According to r2SCAN meta-GGA, the (221) surface of A15 V3As [Pm-3n] has a work function φ of 3.95 eV.
At the Boltzmann equation in r2SCAN+rVV10, with Be's mass set to 24 level, zinc-blende BePo (temperature: 300, mass of: Be, mass: 24.0) shows an off-diagonal share of the phonon thermal conductivity at room temperature from r2SCAN Boltzmann transport with one atomic species assigned a different mass of 0.13 %, a four-phonon contribution to the total scattering rate of heat-carrying phonons at room temperature with one element's mass modified (BTE, r2SCAN) of 41.4 %, a mean free path above which phonons carry half of the heat at room temperature (Boltzmann transport equation, r²SCAN, altered mass for one element) of 299.2 nm, a r2SCAN phonon thermal conductivity in the a direction at room temperature from Boltzmann transport theory with one element's mass artificially altered of 84.19 W/m·K, a b-axis lattice thermal conductivity at room temperature (BTE, r2SCAN) with the atomic mass of one element changed of 84.19 W/m·K and a r²SCAN Boltzmann transport lattice thermal conductivity κ_lat along c at room temperature with an artificial mass for one element of 84.19 W/m·K.
At the DFT-LDA level, Cr2B3 [Cmcm, #63] shows a shear elastic modulus of 219 GPa and an elastic modulus of 540 GPa.
At the G0W0@r2SCAN level, ZrRh2Au [P4/mmm, #123] shows a τe at 2 eV (G₀W₀) of 13.3 fs, an inelastic mean free path of electrons at 2 eV from one-shot GW of 3.0 nm, an inelastic mean free path of electrons at 5 eV from one-shot GW of 1.4 nm, a τh at 2 eV (G₀W₀) of 4.5 fs and an inelastic scattering length of holes at 2 eV in the G0W0 approximation of 1.3 nm.
At the HSE06+D3 level, chalcopyrite MgSiAs2 shows a net magnetic moment μ of 0.00 μB/atom.
At the r2SCAN meta-GGA level, Li8Mg [I4/mmm, #139] shows a net magnetic moment μ of 0.00 μB/atom.
According to Boltzmann equation in r2SCAN+rVV10, with Mg's mass set to 112.4, Cs2Mg3Te4 [Ibam, #72] (temperature: 300, mass of: Mg, mass: 112.4) has an off-diagonal share of the phonon thermal conductivity at room temperature from r2SCAN Boltzmann transport with one atomic species assigned a different mass of 13.00 %, a four-phonon contribution to the total scattering rate of heat-carrying phonons at room temperature with one element's mass modified (BTE, r2SCAN) of 14.4 %, a mean free path above which phonons carry half of the heat at room temperature (Boltzmann transport equation, r²SCAN, altered mass for one element) of 14.2 nm, a r2SCAN phonon thermal conductivity in the a direction at room temperature from Boltzmann transport theory with one element's mass artificially altered of 0.88 W/m·K, a b-axis lattice thermal conductivity at room temperature (BTE, r2SCAN) with the atomic mass of one element changed of 0.79 W/m·K and a r²SCAN Boltzmann transport lattice thermal conductivity κ_lat along c at room temperature with an artificial mass for one element of 0.56 W/m·K.
At the r2SCAN+rVV10, from the Fermi surface level, Chevrel-phase Mo3Te4 shows a mean intraband plasma frequency of 1.16 eV.
According to r2SCAN meta-GGA, the (111) facet of Rh3CuAl2 [P4/mmm, #123] has a work function φ of 4.72 eV.
At the r2SCAN+U level, orthorhombic Ni3(AsO4)2 shows an E(lowest collinear) − E(noncollinear) of 0.0 meV per magnetic atom, a frozen-geometry noncollinear (NCL) energy gain of 0.0 meV per magnetic atom, an energy gain of noncoplanar order over the lowest coplanar or collinear state of 0.0 meV per magnetic atom, an energy lowering from the trial's own spin structure to the most stable one found, whether collinear or non-collinear of 1.6 meV per magnetic atom, a net magnetization per magnetic atom after relaxation of the spin directions of 0.00 Bohr magnetons and a magnetisation μ₀M with spins free to rotate of 0.00 T.
According to r2SCAN meta-GGA, TiVC2 [C2/m, #12] has a volume per atom of 9.5 Å^3/atom.
According to r2SCAN+rVV10, the (010) facet of ScGeTe4 [Cmc21, #36] has a work function φ of 5.10 eV.
According to Meep, on r2SCAN, YIr3B2 [P6/mmm, #191] has a wire-grid polarisation extinction ratio for 248 nm light of 34.4 dB and a WGP transmission T (λ = 248 nm) of 44 %.
At the r2SCAN meta-GGA level, Ta7W5 [Cmmm, #65] shows a shear elastic modulus of 79 GPa and an elastic modulus of 215 GPa.
At the r2SCAN meta-GGA level, SnGe2O6 [P42/mnm, #136] (temperature: 300) shows a lattice thermal conductivity along the c axis at room temperature (BTE, r2SCAN) of 28.07 W/m·K.
According to r2SCAN meta-GGA, Na5Ag2Tl5 [R-3m, #166] has a net magnetic moment μ of 0.00 μB/atom.
At the r2SCAN meta-GGA level, the (01-12) surface of TaVC [P3m1] shows a surface energy σ of 2.92 J m-2.
According to r2SCAN meta-GGA, SnGeO4 [Cmmm, #65] has a lattice thermal conductivity along the most conductive direction at room temperature (BTE, r2SCAN) of 38.65 W/m·K.
At the HSE06 hybrid DFT level, HgCrTeO6 [C2/c, #15] (remark: without scattering by spins) shows a phonon thermal conductivity along a at room temperature from the BTE with HSE06 force constants of 7.07 W/m·K, a phononic thermal conductivity κph parallel to the crystallographic b axis at room temperature from the BTE at the HSE06 level of 5.97 W/m·K, a HSE06 κph(300 K) along the crystallographic c axis from the Peierls–Boltzmann equation of 2.80 W/m·K, a Tr(κL)/3 of the isotope-pure crystal at room temperature from the phonon Boltzmann equation with HSE06 of 5.41 W/m·K and a maximum directional lattice thermal conductivity κ_lat at room temperature (BTE with HSE06 force constants) of 7.44 W/m·K.
According to r2SCAN meta-GGA, the (010) surface of MgNb3N4 [Cmmm] has a surface energy σ of 1.35 J m-2.
At the r2SCAN+rVV10 level, the (101) facet of SrPrCuSe3 [Pnma, #62] (remark: 4f levels left out) shows an E_vac − E_VBM of 4.91 eV.
At the r2SCAN0 level, orthorhombic DyAlO3 (remark: 4f levels left out) shows a calculated band gap Eg of 8.66 eV.
At the r2SCAN meta-GGA level, Ti6Zn5In [P4/mmm] shows a crystal density of 6.37 g/cm^3, an E_compound − E_competing phases of 54 meV per atom, an E_coh of 3.37 eV per atom and a DOS at the Fermi level of 0.45 per eV per atom.
At the r2SCAN meta-GGA level, Sc5ZrN4 [C2/m, #12] shows a formation energy of -1.69 eV per atom.